When RbPt2Cd3 (Cmcm) is calculated with DFT (r2SCAN), the room-temperature resistivity is 41.2 μΩ-cm.
When rhombohedral Ca4Sc3N5 (R-3m, No. 166) is calculated with DFT (PBEsol), the room-temperature resistivity is 6.3 μΩ-cm.
When monoclinic Zr5ReOs4 (C2/m, No. 12) is calculated with DFT (r2SCAN), the room-temperature resistivity is 3.1 μΩ-cm.
We ran DFT (r2SCAN) on orthorhombic PtCu5Zn3 (Imm2, No. 44) and found that its room-temperature resistivity is 6.7 μΩ-cm.
We ran DFT (r2SCAN) on cubic NiCuAl2 (Fm-3m, No. 225) and found that its room-temperature resistivity is 5.3 μΩ-cm.
When tetragonal LiSmBi2 (P4/nmm, No. 129) is calculated with DFT (r2SCAN), the room-temperature resistivity is 31.9 μΩ-cm.
We ran DFT (r2SCAN) on WPd4 (I4/m) and found that its room-temperature resistivity is 26.0 μΩ-cm.
We ran DFT (PBEsol) on hexagonal V3MoN4 (P-6m2, No. 187) and found that its room-temperature resistivity is 9.6 μΩ-cm.